{"compound": "MoHfC2", "space_group": "P63/mmc, No. 194", "method": "r2SCAN", "elastic shear modulus [GPa]": 210, "elastic modulus (E) [GPa]": 512}
{"compound": "Ta2TiSi6", "space_group": "C222, No. 21", "method": "r2SCAN+rVV10", "elastic shear modulus [GPa]": 152, "elastic modulus (E) [GPa]": 358}
{"compound": "CdFrAs", "space_group": "P4/nmm, No. 129", "method": "r2SCAN+rVV10", "elastic shear modulus [GPa]": 16, "elastic modulus (E) [GPa]": 40}
{"compound": "Hf2Si2SbTe", "space_group": "P4/nmm, No. 129", "method": "r2SCAN+rVV10", "elastic shear modulus [GPa]": 57, "elastic modulus (E) [GPa]": 134}
{"compound": "NaK16Rb16O8Cl15", "space_group": "P2, No. 3", "method": "r2SCAN+rVV10", "elastic shear modulus [GPa]": 5, "elastic modulus (E) [GPa]": 15}
{"compound": "Nb3AsS3", "space_group": "P63/m", "method": "r2SCAN", "elastic shear modulus [GPa]": 56, "elastic modulus (E) [GPa]": 139}
{"compound": "chalcopyrite SnCdP2", "method": "r2SCAN+rVV10", "elastic shear modulus [GPa]": 31, "elastic modulus (E) [GPa]": 81}
{"compound": "Mo3Ti5", "space_group": "Pmm2, No. 25", "method": "r2SCAN", "elastic shear modulus [GPa]": 24, "elastic modulus (E) [GPa]": 68}